α-Al2O3 (R-3c), C on O's site next to Ga on Al's site, charge -1, spin 1/2, about C1 symmetry, nucleus: O with 4 Al at 1.86 to 1.94 Å, 2.87 Å from the atom with the most spin
functional: r²SCAN on HSE06 geometries
quadrupole coupling eQVzz/h of ¹⁷O: 2.14 MHz
net spin on the atom (in its Voronoi cell): 0.016 electrons